Calculated properties

Pt-Pd-Au compound PtPd6Au2 [C2/m], (100) surface, 12.5 Å film
functional: DFT (r2SCAN)
near-Fermi-level density of states (DOS, window half-width ≈ 0.2 eV): 1.501 states/eV per atom

Sr-Ag compound Sr2Ag [Pnma], (001) surface, 11.1 Å film
functional: r²SCAN+SOC
near-Fermi-level density of states (DOS, window half-width ≈ 0.2 eV): 0.684 states/eV per atom

Ta-Al compound TaAl [I4_1/amd], (100) surface, 9.8 Å film
functional: hybrid DFT (HSE06)
near-Fermi-level density of states (DOS, window half-width ≈ 0.2 eV): 0.533 states/eV per atom

BaSr8Ca4, (100) film, about 7 Å thick (on the ordered crystal's own axes)
functional: EV93
near-Fermi-level density of states (DOS, window half-width ≈ 0.2 eV): 1.343 states/eV per atom

Ba-Zn-In compound Ba4Zn2In [R-3m], (11-20) surface, 8.6 Å film
functional: r²SCAN+SOC
near-Fermi-level density of states (DOS, window half-width ≈ 0.2 eV): 0.861 states/eV per atom

Sr-Zn-Ga compound SrZnGa [Imm2], (010) surface, 11.3 Å film
functional: HISS
remark: doubtful
near-Fermi-level density of states (DOS, window half-width ≈ 0.2 eV): 0.318 states/eV per atom

Y3CuAl3Si2 [P-62m], (10-10) surface, 11.9 Å film
functional: DFT (r2SCAN)
remark: doubtful
near-Fermi-level density of states (DOS, window half-width ≈ 0.2 eV): 0.456 states/eV per atom

vanadium niobium oxide (VNbO4) [C2/m], (110) surface, 3.7 Å film
functional: DFT (PBEsol)
near-Fermi-level density of states (DOS, window half-width ≈ 0.2 eV): 0.419 states/eV per atom
spin polarization around the Fermi energy: 100 %
maximum local spin moment: 1.378 μ_B